Computed values

formula & symmetry & system & experiment & method & remark & result \\
\hline
CaHf3Pt3CuSn3Sb & R3m & temperature: 300 & - & hybrid DFT (HSE06) & - & lattice thermal conductivity along c at 300 K by the Boltzmann equation in HSE06 2.75 W/(m K) \\
MnFe$_2$TiO$_6$ & Pna2$_1$ & - & - & r2SCAN+U & - & shear modulus 46 GPa; Young's modulus 123 GPa \\
HgTi$_2$O$_5$ & P$\bar{1}$ & - & - & r2SCANh & - & calculated least direct gap 4.51 eV; density 4.09 g/cm³ \\
TiW$_2$ & I4/mmm & - & - & DFT (r2SCAN) & - & bulk modulus 224 GPa \\
(1 1 0) Sr$_4$Bi$_3$ surface & I$\bar{4}$3d & - & - & r2SCAN+rVV10 & - & surface energy 0.70 J/m² \\
K$_5$La$_3$As$_2$S$_2$ & P$\bar{3}$m1 & - & - & r2SCAN+rVV10 & - & net magnetic moment 0.00 μB per atom \\
ZnAl$_2$SiN$_4$ & P$\bar{4}$2m & - & - & DD-r2SCANH with spin-orbit coupling & - & calculated band gap 5.09 eV \\
CdBi6 & R-3 & - & - & r2SCAN+rVV10 & - & volume 32.2 Å³ per atom \\
PtS & P4$_2$/mmc & - & - & G₀W₀@r2SCAN (with r2SCAN's spin-orbit coupling added) & - & calculated least direct gap by G0W0 with spin-orbit coupling 1.36 eV; calculated excess of the least direct gap over the band gap by G0W0 with spin-orbit coupling 0.02 eV \\
CdTi2O5 & Cmcm & - & - & TASK & - & calculated excess of the least direct gap over the band gap in TASK 0.33 eV \\
LiAlO$_2$ & I4$_1$/amd & - & LiAlO2 (phase not stated): refractive index = 1.624 (at 589 nm, in the basal plane) & r2SCAN, of the electrons alone, at long wavelengths & - & birefringence 0.011; refractive index 1.731 \\
Ni(NO$_3$)$_2$ & P2$_1$/c & - & - & r2SCAN+U & - & density 3.17 g/cm³; energy above competing phases -134 meV/atom \\
Cs2TeSe2 & Cmc21 & (110) surface & - & r2SCAN+rVV10 & - & surface energy 0.27 J/m² \\
YHfN$_2$Cl & P3m1 & - & - & DFT (r2SCAN) & - & calculated band gap 2.65 eV \\
ZnTiO$_3$ & R$\bar{3}$c & gap: G0W0 & - & the Bethe-Salpeter equation (on r2SCAN's bands) & - & binding energy of the lowest singlet exciton by the Bethe-Salpeter equation 0.394 eV; height of the first bright exciton above the lowest singlet 125 meV; separation of the lowest singlet from the first that isn't dark 125 meV; height of the lowest singlet exciton above the lowest triplet 24.1 meV \\
(O2)NbF6 & Immm & (101) surface & - & r2SCAN+rVV10 & perhaps lowered by a distortion & surface energy 0.08 J/m² \\
LaAg$_8$Al$_4$ & I4/mcm & - & - & DFT-PBEsol & - & density 7.69 g/cm³; energy above competing phases 38 meV/atom; states at Fermi level 0.45 per eV per atom \\
BaCu$_6$O$_4$ & I4$_1$22 & temperature: 300 & - & r2SCAN+U & - & lattice thermal conductivity in its best direction at 300 K by the Boltzmann equation in r2SCAN+U 1.48 W/(m K); mean lattice thermal conductivity with one isotope of each element at 300 K by the Boltzmann equation in r2SCAN+U 1.13 W/(m K); share of the heat-carrying phonons' scattering that is by four-phonon collisions at 300 K by the Boltzmann equation in r2SCAN+U 18.4 %; free path beyond which half of the heat is carried at 300 K by the Boltzmann equation in r2SCAN+U 10.8 nm; lattice thermal conductivity along a at 300 K by the Boltzmann equation in r2SCAN+U 0.95 W/(m K); lattice thermal conductivity along b at 300 K by the Boltzmann equation in r2SCAN+U 0.95 W/(m K) \\
(1 0 2) Ba$_2$Si$_3$O$_8$ surface & P2$_1$ & - & - & DFT (r2SCAN) & - & ionization potential 3.91 eV \\
($\bar{1}$ 1 1) Cu$_3$Ta$_7$O$_{19}$ surface & P$\bar{1}$ & - & - & r2SCAN+U & - & surface energy 1.15 J/m² \\
(2 0 1) PbTa$_2$O$_6$ surface & Pm & - & - & DFT (r2SCAN) & - & surface energy 1.04 J/m² \\
ZrGeO$_4$ & I4$_1$/a & - & - & hybrid DFT (HSE06) & - & calculated least direct gap 5.98 eV; density 6.07 g/cm³; energy above competing phases -15 meV/atom \\
AuVS$_2$ & P6$_3$/mmc & temperature: 300 & - & Boltzmann equation in PET-OMat, on a structure that the potential relaxed and DFT didn't & without scattering by spins & lattice thermal conductivity along b at 300 K by the Boltzmann equation in a learned potential 31.65 W/(m K); lattice thermal conductivity along c at 300 K by the Boltzmann equation in a learned potential 32.06 W/(m K) \\
VWO$_4$ & P$\bar{1}$ & double counting: fixed, bands: r2scan, kelvin: 600, wavelength: 633 & - & r2SCAN+DMFT at 600 K with no U on the anions and a fixed double counting, paramagnetic, from the conductivity under 0.5 eV & as a metal, which may be false & plasma energy of the conductivity under 0.5 eV by DMFT 0.88 eV \\